First-principles data

[harmonic transition-state theory on RPBE//rev-vdW-DF2] reaction Ti(N(CH3)2)2Cl2* → Ti(N(CH3)2)2Cl* + Cl* on Al-terminated γ-TiAl(110) precovered with 3.7 CH3CH(CH2)CH3 per nm², 1.37 nm² of surface per periodic cell (remark: the surface itself rearranges; may include the slab's own magnetism; the layer rearranges into a higher form than its reference, and a lower one may exist; may include a further rebuilding of the surface; getting through the layer probably has a higher barrier; may be too fast, as any rise to the separated fragments isn't counted; the reactant is unbound in this method, so this means little): log10(k_f/s⁻¹) at 200 °C = -39.0, log10(k_f/s⁻¹) at 300 °C = -30.8, log10(k_f/s⁻¹) at 400 °C = -25.0
[harmonic transition-state theory on r2SCAN+rVV10//rev-vdW-DF2] bond scission of adsorbed CHCCHC that gives CCHCC* and H* on iridium (100) (remark: the same calculation in rev-vdW-DF2 missed its lab check on barriers): log10(k_f/s⁻¹) at 200 °C = 3.5, log10(k_f/s⁻¹) at 300 °C = 5.3, log10(k_f/s⁻¹) at 400 °C = 6.5, log10 of the reverse rate constant in s⁻¹ at 300 °C, per site at unit coverages = 6.2
[harmonic transition-state theory on r2SCAN+rVV10//rev-vdW-DF2] loss of one H atom from adsorbed CH3OH to the Mo(110) surface, leaving CH2OH* and H*, at a chlorine precoverage of 5.3 atoms per nm², 1.12 nm² of surface per periodic cell (remark: the same calculation in rev-vdW-DF2 missed its lab check on clean surfaces' barriers; the barrier may be too high, as the path starts above the reactants' lowest state): log10(k_f/s⁻¹) at 200 °C = 3.6, log10(k_f/s⁻¹) at 300 °C = 5.2, log10(k_f/s⁻¹) at 400 °C = 6.3
[harmonic transition-state theory on optB88-vdW//rev-vdW-DF2] the reaction Ru(dmpd)2* → Ru(dmpd)* + dmpd* on Ru(0001) precovered with 7.5 NH per nm², 1.59 nm² cell, dmpd: 2,4-dimethylpentadienyl (remark: the same calculation in rev-vdW-DF2 missed its lab check on clean surfaces' barriers; the layer has a lower arrangement that the search missed; the saddle has no imaginary mode on a rigid slab; the saddle is mainly another motion than the bond's breaking; may be too fast, as any rise to the separated fragments isn't counted): log10(k_f/s⁻¹) at 200 °C = -6.6, log10(k_f/s⁻¹) at 300 °C = -3.3, log10(k_f/s⁻¹) at 400 °C = -1.0, log10(s_r) at 300 °C, with s_r the reactive sticking coefficient without blocking by the layer = -16.8